DFT results

| Formula | Symmetry | System | Theory | Remark | Result |
|---|---|---|---|---|---|
| β-trisilicon tetranitride | - | magnesium-on-silicon substitution paired with the nitrogen vacancy (MgSi–VN), charge -2, spin 1/2, on the N site with 3 Si at a mean 1.73 Å, about Cs symmetry, nucleus: N with 3 Si at 1.72 to 1.77 Å, 3.59 Å from the atom with the most spin, mean of 2 alike | DD-PBE0 on HSE06 geometries | - | a_iso(¹⁴N) 10.1 MHz; ¹⁴N anisotropic hyperfine constant b (A∥ = a + 2b) 0.86 MHz; quadrupolar coupling constant CQ for nitrogen-14 -2.30 MHz; spin-up minus spin-down electron count in the atom's Voronoi cell 0.017 electrons |
| sinoite (disilicon dinitride oxide) | - | nitrogen-on-oxygen antisite paired with the oxygen vacancy (NO–VO), charge +2, spin 1/2, about Cs symmetry, nucleus: N with 3 Si at 1.71 to 1.73 Å, 2.67 Å from the atom with the most spin, mean of 2 alike | r2SCAN on HSE06 geometries | in a test radical the isotropic part was over 25% off the all-electron value | a_iso(¹⁴N) 10.1 MHz; ¹⁴N anisotropic hyperfine constant b (A∥ = a + 2b) 3.63 MHz |
| wurtzite aluminium nitride | P6_3mc | nitrogen-on-aluminum antisite (NAl), charge -2, spin 1, about Cs symmetry, nucleus: N with 1 N at 1.33 Å and 3 Al at 1.92 to 1.93 Å, 1.33 Å from the atom with the most spin | DD-PBE0 on HSE06 geometries | - | a_iso(¹⁴N) -0.50 MHz; ¹⁴N anisotropic hyperfine constant b (A∥ = a + 2b) -3.85 MHz; quadrupolar coupling constant CQ for nitrogen-14 2.12 MHz; spin-up minus spin-down electron count in the atom's Voronoi cell 0.302 electrons |
| hexagonal gallium mononitride | - | zinc-on-gallium substitution (ZnGa), charge 0, spin 1/2, about Cs symmetry, nucleus: N with 3 Ga at 1.94 to 1.95 Å and 1 Zn at 2.15 Å, with the most spin | PBEsol on HSE06 geometries | - | a_iso(¹⁴N) 6.89 MHz; ¹⁴N anisotropic hyperfine constant b (A∥ = a + 2b) 9.57 MHz; quadrupolar coupling constant CQ for nitrogen-14 0.71 MHz; spin-up minus spin-down electron count in the atom's Voronoi cell 0.202 electrons |